PBEsol run on tetragonal YLuAl2O6 (space group I-42m, tetragonal) finished: volume = 10.0 Å³ per atom
LDA run on tetragonal La2Ag2Ge3O10 (space group I4/mmm, tetragonal) finished: mean electron mass = 0.23 electron masses
LDA run on monoclinic Hf3ZrS5Se3 (space group Pm, monoclinic) finished: volume = 21.5 Å³ per atom
PBE run on trigonal HfTaNb2N4 (space group P3m1, trigonal), P3m1 order with 20% unlike pairs finished: volume = 11.0 Å³ per atom
PBE+U run on monoclinic Cu2CoNiO4 (space group C2/c, monoclinic) finished: energy of formation = -1.03 eV per atom
PBE run on tetragonal BaSrZr2O6 (space group P4/mmm, tetragonal), on the lattice of BaSrTi2O6 finished: mean distance to the nearest neighbour = 2.149 Å, mean distance from the Zr site to its 6 nearest neighbours = 1.994 Å
WC run on cubic Ag2CoAl (space group Fm-3m, cubic) (remark: doubtful: it includes the strain energy of another functional's geometry) finished: energy of formation = 0.16 eV per atom
HSE06 run on orthorhombic NbSe2F (space group Amm2, orthorhombic), at 8 GPa (remark: doubtful: the step to a band edge, which was taken from another method's bands, may not hold here) finished: calculated band gap = 0.00 eV